Computed values

compound; symmetry; system; theory; remark; result; measured
monoclinic Al5Pt; C2/m, No. 12; -; EAM (force field); -; lowest zone-center optical phonon frequency (negative if imaginary) 88.00 1/cm; -
cubic HgMg3Te4; P-43m, No. 215; under 4 GPa pressure; r2SCAN; -; "lowest zone-center optical phonon frequency (negative if imaginary) 19.99 1/cm; directionally averaged lattice thermal conductivity κL at 300 K 1.214 W/mK; mean phonon thermal conductivity κph at 300 K, excluding phonon-isotope scattering 1.225 W/mK"; -
tetragonal GeRhZr4; I422, No. 97; -; PBEsol; -; "lowest zone-center optical phonon frequency (negative if imaginary) 70.80 1/cm; ab-plane electron-phonon resistivity at 300 K 214.9 micro-ohm cm; phonon-limited electrical resistivity ρc at 300 K 46.05 micro-ohm cm; EPC constant λ 0.636; electron mean free path at 300 K 2.335 nm"; -
rhombohedral I6LaNa2Tl; R3, No. 146; under 1 GPa pressure; PBEsol; -; "lowest zone-center optical phonon frequency (negative if imaginary) 22.46 1/cm; average high-frequency dielectric constant 4.470; directionally averaged long-wavelength refractive index 2.114; linear birefringence (e-ray index minus o-ray index) 0.003"; -
hexagonal C2GeMo4Sb; P-6m2, No. 187; -; PBEsol; -; lowest zone-center optical phonon frequency (negative if imaginary) 57.13 1/cm; -
rhombohedral O3RbTa; R-3, No. 148; -; r2SCAN; -; lowest zone-center optical phonon frequency (negative if imaginary) 82.79 1/cm; -
tetragonal GaNaSe2; I-42d, No. 122; -; PET-MAD-S 1.6 (machine-learned potential); -; lowest zone-center optical phonon frequency (negative if imaginary) 55.87 1/cm; -
tetragonal AlHfPd5; P4/mmm, No. 123; -; SevenNet-0 (machine-learned potential); -; lowest zone-center optical phonon frequency (negative if imaginary) 83.93 1/cm; -
triclinic Br2CaI2Sr; P-1, No. 2; -; PBEsol; -; "lowest zone-center optical phonon frequency (negative if imaginary) 37.12 1/cm; average high-frequency dielectric constant 3.888; directionally averaged long-wavelength refractive index 1.972"; -
monoclinic Al2Cs2P2S; C2/m, No. 12; -; r2SCAN; -; "lowest zone-center optical phonon frequency (negative if imaginary) 51.24 1/cm; directionally averaged lattice thermal conductivity κL at 300 K 2.823 W/mK; mean phonon thermal conductivity κph at 300 K, excluding phonon-isotope scattering 2.828 W/mK"; -
orthorhombic Au5Fe; Cmmm, No. 65; at the lattice parameters of PdAu5; r2SCAN; -; lowest zone-center optical phonon frequency (negative if imaginary) 50.68 1/cm; -
cubic Ga2OsTi; F-43m, No. 216; -; SevenNet-l3i5 (machine-learned potential); -; lowest zone-center optical phonon frequency (negative if imaginary) 105.5 1/cm; -
trigonal CN3Nb2V2; P3m1, No. 156; -; PET-MAD-S 1.6 (machine-learned potential); -; lowest zone-center optical phonon frequency (negative if imaginary) 114.3 1/cm; -
NaLi2F3; Immm; -; AM05; -; lowest zone-center optical phonon frequency (negative if imaginary) 35.92 1/cm; -
cubic CdCs2F6Na; Fm-3m, No. 225; under 4 GPa pressure; HSE06; -; lowest zone-center optical phonon frequency (negative if imaginary) -107.3 1/cm; -
tetragonal Ga2SnTe; I-42d, No. 122; -; PET-OMat-S (machine-learned potential); -; lowest zone-center optical phonon frequency (negative if imaginary) 42.09 1/cm; -
monoclinic HgNa2S3SeSi; Cm, No. 8; at the lattice parameters of Ag2HgSiS3Se; r2SCAN; -; lowest zone-center optical phonon frequency (negative if imaginary) 16.26 1/cm; -
hexagonal AuMg4Zr; P6/mmm, No. 191; -; r2SCAN; -; lowest zone-center optical phonon frequency (negative if imaginary) -96.64 1/cm; -
2H-S2Sn; -; +1.6% (10-10) biaxial strain, out-of-plane dimension fixed; LDA; -; lowest zone-center optical phonon frequency (negative if imaginary) 193.0 1/cm; -
rhombohedral GeSi4; R-3m, No. 166; -; r2SCAN; -; "lowest zone-center optical phonon frequency (negative if imaginary) 66.89 1/cm; directionally averaged lattice thermal conductivity κL at 300 K 71.53 W/mK; κL perpendicular to c at 300 K 83.63 W/mK; c-axis lattice thermal conductivity at 300 K 47.34 W/mK; mean phonon thermal conductivity κph at 300 K, excluding phonon-isotope scattering 81.59 W/mK"; Si0.8Ge0.2 (alloy, Fd-3m): thermal conductivity = 9 W/(m K) (298 K, bulk alloy, approximate)
NaAg2Cl3; I4/mmm; -; HSE06; -; lowest zone-center optical phonon frequency (negative if imaginary) 32.73 1/cm; -
geikielite (MgTiO3); R-3; -1.2% uniaxial strain along [1-100]; PBEsol; -; "lowest zone-center optical phonon frequency (negative if imaginary) 222.1 1/cm; average high-frequency dielectric constant 4.748; directionally averaged long-wavelength refractive index 2.179"; unstrained MgTiO3 (geikielite (hexagonal), R-3): refractive index = 2.19 (mean index)
Hf2CN4; P-3m1; -; PBEsol; -; "lowest zone-center optical phonon frequency (negative if imaginary) 113.7 1/cm; average high-frequency dielectric constant 6.582; directionally averaged long-wavelength refractive index 2.565; linear birefringence (e-ray index minus o-ray index) 0.379"; -
rhombohedral Ba2LaS6Ta; R-3, No. 148; -; r2SCAN+D3(BJ); -; "lowest zone-center optical phonon frequency (negative if imaginary) 39.90 1/cm; average high-frequency dielectric constant 7.274; directionally averaged long-wavelength refractive index 2.697"; -
rhombohedral Cd2Pt3Si; R-3m, No. 166; -; SevenNet-0 (machine-learned potential); -; lowest zone-center optical phonon frequency (negative if imaginary) -27.94 1/cm; -
tetragonal Mg2Y; I4/mmm, No. 139; -; LDA; -; lowest zone-center optical phonon frequency (negative if imaginary) 155.6 1/cm; -
cubic GaMn; P213, No. 198; at the lattice parameters of MnSi; PBEsol; -; lowest zone-center optical phonon frequency (negative if imaginary) 112.2 1/cm; -
orthorhombic O2Sn; Ama2, No. 40; -; PBEsol; -; lowest zone-center optical phonon frequency (negative if imaginary) 13.26 1/cm; -
monoclinic AgMnO2; C2/m, No. 12; (100)-plane biaxial strain: -1%; r2SCAN; not the ground state; lowest zone-center optical phonon frequency (negative if imaginary) 77.59 1/cm; -
VPt2Se4Te2; C2/m; -; r2SCAN+rVV10; -; lowest zone-center optical phonon frequency (negative if imaginary) -62.94 1/cm; -
In2Al5As4P3; R3m; +1% biaxial strain in the (0001) plane, other dimensions held; PBEsol; -; lowest zone-center optical phonon frequency (negative if imaginary) 33.50 1/cm; -
tetragonal CdGa2Se4; P-42m, No. 111; at the lattice parameters of ZnGa2Se4; PET-OMAD-S+D3(BJ) (machine-learned potential); -; lowest zone-center optical phonon frequency (negative if imaginary) 48.29 1/cm; -